Within GGA-PBEsol, H2MgHgO2F2 (Pm) (remark: doubtful: the cell and its end members may not have kept one structure) is found to have an energy of mixing from HMgOF and HHgOF in the Pmn21 structure of 12.07 meV/atom.